Calculated properties

| Compound | Symmetry | Method | States at the Fermi level [per eV per atom] |
|---|---|---|---|
| Sr2Pt3AuSn4 | P-4m2 | r2SCAN | 0.40 |